DFT results

## amorphous In-Ga-O with In:Ga = 1:5, Ga atom (bonded to 4 O; 3.76 Å from the defect) at an O vacancy holding one H (charge +1; as H on metal; the missing O was bonded to 1 In and 2 Ga; nearest metals Ga at 1.7 Å, Ga at 1.8 Å, In at 2.6 Å, Ga at 3.3 Å and In at 3.7 Å)
LAK on r2SCAN geometries results
remark: such values missed their lab check; a learned potential made the glass
⁷¹Ga C_Q: 15.9 MHz